Calculated properties

tetragonal YOF | r2SCAN | static relative permittivity 14
NaBeSb [P6₃/mmc] | LDA | static relative permittivity 15
ZnGa₂Se₂Te₂ [P1] | PBEsol (remark: doubtful) | static relative permittivity 13
Al2GeTe [I-42d] | PBEsol (remark: doubtful) | static relative permittivity 14
BaCa₂Bi₂ [P3̄m1] | PBEsol (remark: doubtful) | static relative permittivity 15
K4Pd2SO5 [Cm] | PBEsol (remark: doubtful) | static relative permittivity 14
BaCaGe₄O₁₀ [P1] | PBEsol | static relative permittivity 13
Na₆H₄IBr [C2/m] | r2SCAN | static relative permittivity 12
Cs₂NaRhI₄Br₂ [C2/m], fixed Rb₂NaRhI₄Br₂ cell | r2SCAN | static relative permittivity 7
Na₂LiRhH₆ [P3̄m1] | PBEsol | static relative permittivity 7
Cs3Ag3Sb2 [R-3m] | r2SCAN | static relative permittivity 12
AlVO₄ [Fd3̄m] | r²SCAN+D3(BJ)-ATM | static relative permittivity 10
K4H2ClBr [P2/m], at 6 GPa | r2SCAN | static relative permittivity 5
RbKPtC₂ [P3m1] | r2SCAN (remark: doubtful) | static relative permittivity 11
Mg₂Cd₂Se₂TeS [P1] | r²SCAN+D4 | static relative permittivity 8
cubic RbMgCl₃, (110) plane strained biaxially by +1%, remaining dimensions unchanged | PBEsol | static relative permittivity 10
SrSc₂SnO₆ [R3], external pressure of 4 GPa | PBEsol | static relative permittivity 15
CaMg₂H₆ [P4/mmm] | r²SCAN+D3(BJ)-ATM | static relative permittivity 12
KAlTe₂ [C2/c] | PBEsol | static relative permittivity 9
Li₃Zr₃PdPt₂Ga₃ [Imm2] | r2SCAN (remark: doubtful) | static relative permittivity 25
NaYOsH6 [F-43m] | PBEsol | static relative permittivity 12
ilmenite-type NaNbO3 [R-3], +2% biaxial strain in the (0001) plane, other dimensions held | PBEsol | static relative permittivity 16 [observed: unstrained NaNbO3 (Pbcm): static permittivity 260 (298 K, at 1 kHz)]
Pb3Mg2S3Se2 [R3m] | PBEsol (remark: doubtful) | static relative permittivity 49
Na2LaBiTeS3 [Pm], -0.5% uniaxial strain along [001] | r2SCAN | static relative permittivity 27